First-principles data

| compound | symmetry | case | theory | remark | ⁸⁹Y isotropic hyperfine coupling constant [MHz] | A_dip(⁸⁹Y) (A∥ = A_iso + 2A_dip) [MHz] |
|---|---|---|---|---|---|---|
| cubic yttrium oxide | Ia-3 | N–Al complex (N_O–Al_Y), charge +2, spin 1/2, on the Y site with 6 O at a mean 2.28 Å, about C1 symmetry, nucleus: Y with 6 O at 2.19 to 2.54 Å, 3.47 Å from the atom with the most spin | HSE06 | the isotropic part lacks core polarization | -4.53 | -0.73 |